First-principles data

Calculations on an isolated neutral Ni–As atom pair (lowest-energy electronic solution found, vs. two non-interacting atoms) with scalar-relativistic r²SCAN (remark: not checked against measurements) yield a two-body interaction energy at 1.2 Å separation of 33.88 eV, a two-body interaction energy at 1.3 Å separation of 19.97 eV, a two-body interaction energy at 1.4 Å separation of 11.24 eV, a two-body interaction energy at 1.5 Å separation of 5.628 eV, a two-body interaction energy at 1.6 Å separation of 2.136 eV and a two-body interaction energy at 1.8 Å separation of -1.199 eV.
With scalar-relativistic ωB97M-V, we obtain for an isolated neutral Mo–Te atom pair (lowest-energy electronic solution found, vs. two non-interacting atoms) (remark: not checked against measurements) a two-body interaction energy at 2.4 Å separation of -2.232 eV.
Calculations on an isolated pair of neutral Ne and K atoms (lowest electronic state found, relative to the separate atoms) with scalar-relativistic ωB97M-V (remark: not checked against measurements) yield a two-body interaction energy at 0.4 Å separation of 912.9 eV, a two-body interaction energy at 0.45 Å separation of 690.9 eV, a two-body interaction energy at 0.5 Å separation of 516.6 eV, a two-body interaction energy at 0.6 Å separation of 288.4 eV, a two-body interaction energy at 0.7 Å separation of 169.1 eV and a two-body interaction energy at 0.8 Å separation of 105.5 eV.
With scalar-relativistic ωB97M-V, we obtain for an isolated pair of neutral Fe and Cd atoms (lowest electronic state found, relative to the separate atoms) (remark: not checked against measurements) a two-body interaction energy at 2.2 Å separation of 1.138 eV, a two-body interaction energy at 2.4 Å separation of 0.518 eV and a two-body interaction energy at 2.6 Å separation of 0.241 eV.
Calculations on an isolated neutral Cu–Br atom pair (lowest-energy electronic solution found, vs. two non-interacting atoms) with scalar-relativistic PBE0 (remark: not checked against measurements) yield a two-body interaction energy at 1.2 Å separation of 37.10 eV, a two-body interaction energy at 1.3 Å separation of 22.17 eV, a two-body interaction energy at 1.4 Å separation of 12.58 eV, a two-body interaction energy at 1.5 Å separation of 6.373 eV, a two-body interaction energy at 1.6 Å separation of 2.383 eV and a two-body interaction energy at 1.8 Å separation of -1.701 eV.
With scalar-relativistic PBE0, we obtain for an isolated pair of neutral He and V atoms (lowest electronic state found, relative to the separate atoms) (remark: not checked against measurements) a two-body interaction energy at 1.2 Å separation of 4.905 eV, a two-body interaction energy at 1.3 Å separation of 2.984 eV, a two-body interaction energy at 1.4 Å separation of 1.809 eV, a two-body interaction energy at 1.5 Å separation of 1.106 eV, a two-body interaction energy at 1.6 Å separation of 0.693 eV and a two-body interaction energy at 1.8 Å separation of 0.320 eV.
With scalar-relativistic ωB97M-V, we obtain for an isolated neutral C–Tc atom pair (lowest-energy electronic solution found, vs. two non-interacting atoms) (remark: not checked against measurements) a two-body interaction energy at 0.45 Å separation of 729.4 eV, a two-body interaction energy at 0.5 Å separation of 540.1 eV, a two-body interaction energy at 0.6 Å separation of 308.4 eV, a two-body interaction energy at 0.7 Å separation of 177.2 eV, a two-body interaction energy at 0.8 Å separation of 100.3 eV and a two-body interaction energy at 0.9 Å separation of 54.27 eV.
With scalar-relativistic PBE0, we obtain for an isolated pair of neutral K and Co atoms (lowest electronic state found, relative to the separate atoms) (remark: not checked against measurements) a two-body interaction energy at 0.2 Å separation of 9677.1 eV, a two-body interaction energy at 0.25 Å separation of 6020.9 eV, a two-body interaction energy at 0.3 Å separation of 3884.4 eV, a two-body interaction energy at 0.35 Å separation of 2599.1 eV, a two-body interaction energy at 0.4 Å separation of 1811.8 eV and a two-body interaction energy at 0.45 Å separation of 1313.8 eV.
Calculations on an isolated neutral Ne–In atom pair (lowest-energy electronic solution found, vs. two non-interacting atoms) with scalar-relativistic PBE0 (remark: not checked against measurements) yield a two-body interaction energy at 0.5 Å separation of 972.1 eV, a two-body interaction energy at 0.6 Å separation of 548.9 eV, a two-body interaction energy at 0.7 Å separation of 328.7 eV, a two-body interaction energy at 0.8 Å separation of 207.3 eV, a two-body interaction energy at 0.9 Å separation of 135.3 eV and a two-body interaction energy at 1 Å separation of 88.10 eV.
With scalar-relativistic r²SCAN, we obtain for an isolated neutral In–Sn atom pair (lowest-energy electronic solution found, vs. two non-interacting atoms) (remark: not checked against measurements) a two-body interaction energy at 1.4 Å separation of 48.48 eV, a two-body interaction energy at 1.5 Å separation of 31.47 eV, a two-body interaction energy at 1.6 Å separation of 20.38 eV, a two-body interaction energy at 1.8 Å separation of 8.155 eV, a two-body interaction energy at 2 Å separation of 2.632 eV and a two-body interaction energy at 2.2 Å separation of -0.029 eV.
Calculations on an isolated pair of neutral Ar and K atoms (lowest electronic state found, relative to the separate atoms) with scalar-relativistic MP2 (remark: not checked against measurements) yield a two-body interaction energy at 0.15 Å separation of 11831.8 eV, a two-body interaction energy at 0.2 Å separation of 6800.6 eV, a two-body interaction energy at 0.25 Å separation of 4358.9 eV, a two-body interaction energy at 0.3 Å separation of 2974.3 eV, a two-body interaction energy at 0.35 Å separation of 2046.7 eV and a two-body interaction energy at 0.4 Å separation of 1456.1 eV.
With scalar-relativistic PBE0, we obtain for an isolated pair of neutral Si and V atoms (lowest electronic state found, relative to the separate atoms) (remark: not checked against measurements) a two-body interaction energy at 0.15 Å separation of 11080.1 eV, a two-body interaction energy at 0.2 Å separation of 6335.8 eV, a two-body interaction energy at 0.25 Å separation of 4022.5 eV, a two-body interaction energy at 0.3 Å separation of 2736.7 eV, a two-body interaction energy at 0.35 Å separation of 1862.2 eV and a two-body interaction energy at 0.4 Å separation of 1301.3 eV.
Calculations on an isolated neutral Ne–Cl atom pair (lowest-energy electronic solution found, vs. two non-interacting atoms) with scalar-relativistic r²SCAN (remark: not checked against measurements) yield a two-body interaction energy at 2.6 Å separation of 0.031 eV and a two-body interaction energy at 2.8 Å separation of -0.002 eV.
Calculations on the Sr + Sr system (two neutral atoms in free space) (lowest-energy electronic solution found, vs. two non-interacting atoms) with scalar-relativistic LDA (remark: not checked against measurements) yield a two-body interaction energy at 0.7 Å separation of 718.1 eV, a two-body interaction energy at 0.8 Å separation of 456.2 eV, a two-body interaction energy at 0.9 Å separation of 301.7 eV, a two-body interaction energy at 1 Å separation of 203.3 eV, a two-body interaction energy at 1.1 Å separation of 139.9 eV and a two-body interaction energy at 1.2 Å separation of 97.20 eV.
With scalar-relativistic MP2, we obtain for an isolated pair of neutral Cr and Ni atoms (lowest electronic state found, relative to the separate atoms) (remark: not checked against measurements; less sure, as one determinant describes the pair poorly) a two-body interaction energy at 1.5 Å separation of 2.886 eV, a two-body interaction energy at 1.6 Å separation of 2.279 eV and a two-body interaction energy at 1.8 Å separation of 1.062 eV.
Calculations on an isolated neutral Nb–Sb atom pair (lowest-energy electronic solution found, vs. two non-interacting atoms) with scalar-relativistic Hartree-Fock (remark: not checked against measurements) yield a two-body interaction energy at 0.8 Å separation of 611.6 eV, a two-body interaction energy at 0.9 Å separation of 382.4 eV, a two-body interaction energy at 1 Å separation of 250.5 eV, a two-body interaction energy at 1.1 Å separation of 169.4 eV, a two-body interaction energy at 1.2 Å separation of 116.3 eV and a two-body interaction energy at 1.3 Å separation of 80.03 eV.